First-principles data

Ca6SeS5 (C2/m) by r²SCAN → elastic constant (C44) 48.0 GPa, elastic constant (C55) 48.1 GPa, elastic constant (C66) 41.4 GPa, elastic constant (C15) -9.2 GPa, elastic constant (C25) 9.2 GPa, elastic constant (C35) 0.0 GPa